Simulation summary

[r²SCAN] zirconium silicide (Zr2Si) (space group I4/mcm, tetragonal): room-temperature resistivity = 20.4 uOhm cm; vs experimental value: resistivity = 49.4 μΩ cm (tetragonal)
[GGA-PBEsol] PdSn4 intermetallic (space group Ccce, orthorhombic): room-temperature resistivity = 22.8 uOhm cm